Calculations on bixbyite In2O3 (Ia-3) (-1% biaxial strain in the (001) plane) with r2SCAN yield an energy relative to the unstrained cell of 2.229 meV/atom and a mean in-plane stress, positive in tension of -2.528 GPa.
With PET-OMAD-S (machine-learned potential), we obtain for Cu6SbAsS8 (Pm) (biaxial ε∥ = -1.2%, (100) plane) an energy relative to the unstrained cell of 2.401 meV/atom and a mean in-plane stress, positive in tension of -1.755 GPa.
Calculations on Nb2Ta2HfN5 (I4mm) (under biaxial strain of +1.6% in the (001) plane, other dimensions fixed) with MACE-MPA-0 (machine-learned potential) yield an energy relative to the unstrained cell of 13.82 meV/atom and a mean in-plane stress, positive in tension of 11.79 GPa.
With PET-MAD-S 1.6+D3(BJ) (machine-learned potential), we obtain for Ga3AlO6 (Cm) (-1% uniaxial strain along [010]) an energy relative to the unstrained cell of 0.990 meV/atom and a uniaxial stress, positive in tension of -3.122 GPa.
With SevenNet-0 (machine-learned potential), we obtain for Zr2SrBaO6 (Amm2) (uniaxial strain ∥ [001]: +2.4%, transverse dimensions constant) an energy relative to the unstrained cell of 5.793 meV/atom and a uniaxial stress, positive in tension of 4.936 GPa.
With PET-OMAD-S (machine-learned potential), we obtain for VW3 (Cmmm) (+0.8% biaxial strain in the (010) plane) an energy relative to the unstrained cell of 2.375 meV/atom and a mean in-plane stress, positive in tension of 3.122 GPa.
Calculations on MgB2TiO6 (R-3) (-1.6% biaxial strain in the (11-20) plane) with PBE yield an energy relative to the unstrained cell of 4.919 meV/atom and a mean in-plane stress, positive in tension of -4.996 GPa.
Calculations on GaCuSi (P4/nmm) (biaxial ε∥ = -3%, (001) plane) with PBE (remark: doubtful) yield an energy relative to the unstrained cell of 6.998 meV/atom.
Calculations on Sr2Cs5As3 (I4/mmm) (under biaxial strain of +1.5% in the (100) plane, other dimensions fixed) with WC yield an energy relative to the unstrained cell of 2.519 meV/atom and a mean in-plane stress, positive in tension of 0.647 GPa.
Calculations on In2Sc2YN5 (R3m) (biaxial ε∥ = +2%, (0001) plane) with PET-MAD-S 1.6 (machine-learned potential) yield an energy relative to the unstrained cell of 12.32 meV/atom and a mean in-plane stress, positive in tension of 7.690 GPa.
With rev-vdW-DF2, we obtain for Mo4S5Se3 (P3m1) (biaxial ε∥ = +1%, (0001) plane) an energy relative to the unstrained cell of 2.611 meV/atom and a mean in-plane stress, positive in tension of 2.345 GPa.
Calculations on RhPtPb4 (Cmme) (+2% uniaxial strain along [100]) with PBE yield an energy relative to the unstrained cell of 2.141 meV/atom and a uniaxial stress, positive in tension of 1.434 GPa.
With MACE-MPA-0+D3(BJ) (machine-learned potential), we obtain for CuP2BiSe6 (P-31c) (under uniaxial strain of +0.75% in the [11-20] direction) an energy relative to the unstrained cell of -0.801 meV/atom and a uniaxial stress, positive in tension of 0.115 GPa.
Calculations on orthorhombic perovskite barium titanate (biaxial ε∥ = +0.5%, (001) plane) with SevenNet-l3i5 (machine-learned potential) yield an energy relative to the unstrained cell of 0.608 meV/atom and a mean in-plane stress, positive in tension of 1.422 GPa.
With PBE, we obtain for Sn2Ge2SeTe3 (Cm) (under uniaxial strain of +1.6% in the [001] direction) an energy relative to the unstrained cell of 0.495 meV/atom and a uniaxial stress, positive in tension of 0.274 GPa.
With LDA, we obtain for AuCu2 (P-3m1) (-2% uniaxial strain along [0001]) (remark: doubtful) an energy relative to the unstrained cell of 3.560 meV/atom.
Calculations on BiInAg (Imm2) (under uniaxial strain of +1% in the [010] direction) with PBE+D3(BJ) (remark: doubtful) yield an energy relative to the unstrained cell of 0.222 meV/atom.
Calculations on BiYNa (I4/mmm) (biaxial ε∥ = -3%, (001) plane) with MACE-MPA-0 (machine-learned potential) yield an energy relative to the unstrained cell of 17.14 meV/atom and a mean in-plane stress, positive in tension of -3.385 GPa.
Calculations on monoclinic BaBiO3 (C2/m) (-1% uniaxial strain along [010]) with PBE yield an energy relative to the unstrained cell of 0.714 meV/atom and a uniaxial stress, positive in tension of -1.333 GPa.
Calculations on 1T-tin diselenide (under uniaxial strain of +1% in the [1-100] direction) with PBE+D3(BJ) yield an energy relative to the unstrained cell of 0.657 meV/atom and a uniaxial stress, positive in tension of 0.878 GPa.
Calculations on WSnO5 (Cc) (under uniaxial strain of -1% in the [010] direction) with r2SCAN yield an energy relative to the unstrained cell of 0.616 meV/atom and a uniaxial stress, positive in tension of -1.378 GPa.
Calculations on Li8SiGeO8 (Amm2) (uniaxial strain ∥ [010]: +1.6%, transverse dimensions constant) with PET-OMAD-S (machine-learned potential) yield an energy relative to the unstrained cell of 1.187 meV/atom and a uniaxial stress, positive in tension of 2.560 GPa.
With PBE, we obtain for TaLa2AsO8 (Cm) (biaxial ε∥ = -1%, (001) plane) an energy relative to the unstrained cell of 0.849 meV/atom and a mean in-plane stress, positive in tension of -1.093 GPa.
With GFN1-xTB (tight binding), we obtain for luzonite AlGa3As4 (P-43m) (biaxial ε∥ = +1.2%, (001) plane) an energy relative to the unstrained cell of 1.598 meV/atom and a mean in-plane stress, positive in tension of 0.861 GPa.
With PBE, we obtain for rock-salt scandium nitride (Fm-3m) (biaxial ε∥ = -2.25%, (001) plane) an energy relative to the unstrained cell of 18.15 meV/atom and a mean in-plane stress, positive in tension of -11.54 GPa.
With PET-OMat-S+D3(BJ) (machine-learned potential), we obtain for a free-standing 2D crystal of Bi2Te3 (bismuth telluride) (strained +1% along both in-plane axes) an energy relative to the unstrained cell of 1.225 meV/atom and a mean in-plane stress, positive in tension of 0.589 N/m.
With PET-MAD-S 1.6 (machine-learned potential), we obtain for AlGaP2 (R3m) (biaxial ε∥ = -1.5%, (11-20) plane) an energy relative to the unstrained cell of 4.834 meV/atom and a mean in-plane stress, positive in tension of -2.626 GPa.
With revPBE+D3(BJ), we obtain for Si2N2O (Cmc21) (-0.5% biaxial strain in the (001) plane) an energy relative to the unstrained cell of 0.463 meV/atom and a mean in-plane stress, positive in tension of -1.266 GPa.
Calculations on FePtAs (P-62m) (-3.6% biaxial strain in the (0001) plane, other dimensions held) with PET-OMat-S (machine-learned potential) yield an energy relative to the unstrained cell of 39.80 meV/atom and a mean in-plane stress, positive in tension of -11.67 GPa.
Calculations on Zn3S2Se (C222) (under uniaxial strain of +2.4% in the [010] direction) with PBE yield an energy relative to the unstrained cell of 2.614 meV/atom and a uniaxial stress, positive in tension of 2.166 GPa.
Calculations on Hg2SSe (P3m1) (under uniaxial strain of -1% in the [0001] direction) with PBEsol yield an energy relative to the unstrained cell of 0.547 meV/atom and a uniaxial stress, positive in tension of -0.621 GPa.
Calculations on K5Cl3Br2 (R-3m) (+2.4% shear, axes [0001] and [11-20]) with PET-OMAD-S (machine-learned potential) yield an energy relative to the unstrained cell of 0.739 meV/atom and a shear stress of 0.309 GPa.